Calculations on Fe4Co3 [R-3m] with r²SCAN yield a mean interband ε2 from 800 to 2500 nm of 19.
Calculations on monoclinic Ag₂BaS₂SiTe₂ [C2] with r2SCAN+rVV10 yield an energy above hull of 85 meV/atom, a cohesive energy of 3.88 eV/atom, a density of 5.41 g/cm³ and a formation energy with spin-orbit coupling of -0.804 eV/atom.
Calculations on monoclinic FeLi₄O₉P₂ [C2/m] with r2SCAN+U yield a site moments (Fe) of 3.38 μB.
With r²SCAN, we obtain for orthorhombic NiPt₂W [Pmmm] a bulk modulus of 291 GPa.
With HSE, we obtain for hexagonal AgAsBa [P6̄m2] a calculated least direct gap of 1.03 eV, a calculated band gap with spin-orbit coupling of 0.28 eV and a calculated least direct gap with spin-orbit coupling of 0.99 eV.
Calculations on orthorhombic Cu₂Zn [Cmmm] with r²SCAN yield a nearest neighbours (Cu–Zn) of 2.55 Å and a nearest neighbours (Cu–Cu) of 2.56 Å.
With r2SCAN+U, we obtain for trigonal AlLaNpO₆ [P3̄1c] a net magnetic moment of 0.11 μB/atom.
With r²SCAN, we obtain for YCuMo2O8 [P1] a bulk modulus of 92 GPa.
Calculations on tetragonal IrO₁₂Sr₄Ti₃ [P4/m] with r²SCAN yield a shear modulus of 96.1 GPa, a Young's modulus of 246 GPa, a Poisson ratio of 0.28, a density of 6.09 g/cm³, a hydrostatic bulk modulus of 188 GPa and a universal anisotropy index of 0.28.
Calculations on monoclinic CdCl₄Mg [C2/m] with r2SCAN+rVV10 yield a volume of 23.4 Å³/atom.
With r2SCAN+rVV10, we obtain for monoclinic CrSc₂Te₆Tl₃ [C2/m] a mean Bader basin volume (Tl) of 30.7 Å³, a mean Bader basin volume (Sc) of 12.0 Å³, a mean Bader basin volume (Cr) of 12.9 Å³ and a mean Bader basin volume (Te) of 38.9 Å³.
Calculations on tetragonal FrRb₃S₂ [P4̄m2] with HSE yield a calculated least direct gap of 2.73 eV, a calculated band gap with spin-orbit coupling of 2.53 eV and a calculated least direct gap with spin-orbit coupling of 2.69 eV.
Calculations on Ni2TiO4 [Fd-3m] with r2SCAN+U shifted to the HSE06 gap yield a refractive index at long wavelengths of 2.12, an electronic permittivity of 4.49, a refractive index at 589 nm of 2.17, a Abbe number of 28, an onset of direct absorption at 1 per μm of 4.77 eV and a calculated onset above band gap of 0.82 eV.
Calculations on hexagonal Mg (magnesium) [P6₃/mmc] with r²SCAN yield a nearest neighbours (Mg–Mg) of 3.17 Å.
Calculations on MgIn2 [P2/m] with r²SCAN yield a plasma frequency of 8.37 eV, a rms Fermi velocity of 12.9 ×10⁵ m/s, a resistivity times mean free path of 9.55 ×10⁻¹⁶ Ω m², a lowest plasma frequency of 8.17 eV, a highest plasma frequency of 8.48 eV and a resistivity times mean free path along best axis of 9.31 ×10⁻¹⁶ Ω m².
Calculations on orthorhombic BaMnSrTe₃ [Cmcm] with r2SCAN+rVV10 yield a net magnetic moment of 0.00 μB/atom.
With r²SCAN, we obtain for Nb6PtAl [Pm-3] a mean Bader charge (Nb) of 0.38 e, a mean Bader charge (Pt) of -2.09 e and a mean Bader charge (Al) of -0.19 e.
With r2SCAN+rVV10, we obtain for orthorhombic As₅Zr₂ [Cmcm] a resistivity times mean free path along worst axis of 147 ×10⁻¹⁶ Ω m².
With r²SCAN, we obtain for Li4GeTcO6 [C2] a formation energy of -2.05 eV/atom.
With r²SCAN, we obtain for tetragonal LaMgNiSi₂ [I4̄m2] an electrons per atom (filled shells, Si 3p) of 3.3 and a band centre from the Fermi level (filled shells, Si 3p) of -2.83 eV.
Calculations on hexagonal B₆CrZr₂ [P6/mmm] with r²SCAN yield a states at the Fermi level of 0.15 per eV per atom.
With r²SCAN, we obtain for hexagonal AuIn₃Pt₂Y₃ [P6̄2m] a calculated band gap with spin-orbit coupling of 0.00 eV.
With r²SCAN, we obtain for monoclinic AgF₈KPd₂ [P2/m] a formation energy of -1.70 eV/atom.
Calculations on rhombohedral LaO₁₂Sr₃Ta₃ [R3m] with HSE yield a calculated least direct gap of 4.79 eV, a calculated band gap with spin-orbit coupling of 4.68 eV and a calculated least direct gap with spin-orbit coupling of 4.68 eV.